First-principles data

MoSi2-type TaNi2, +1.5% biaxial strain in the (100) plane / PBE+SOC / calculated energy band gap: 0.00 eV
Zr2SnPtSe8, sheet / HSE / calculated energy band gap: 0.95 eV